Simulation summary

At the PET-OMAD-S (machine-learned potential) level, CaLa3Y4C16 (I4mm, no. 107) shows a Voigt–Reuss–Hill shear modulus of 39.98 GPa, a Young's modulus (Voigt–Reuss–Hill average) of 106.3 GPa, a largest normal-mode wavenumber at the simulation cell's Brillouin-zone center of 1685 1/cm, an energy of mixing ΔE_mix (reference states: LaYC4 and CaYC4, both in space group P4/nmm) of 7.247 meV atom⁻¹ and a polycrystalline Poisson's ratio ν (Hill average) of 0.329.
According to vdW-DF3-opt1, v_B^{0} (site 2 of 2) in ScV3B8 (P6/mmm, no. 191) (relative to the pure elements, supercell of 48 atoms) (remark: doubtful: it includes the strain energy of another functional's geometry) has a formation energy of 1.21 eV.